Computed values

## Ru2O5 (C2/c)
r2SCAN results
elastic constant C11: 380 GPa
elastic constant C12: 100 GPa
elastic constant C13: 80.0 GPa
elastic constant C22: 266 GPa
elastic constant C23: 136 GPa
elastic constant C33: 264 GPa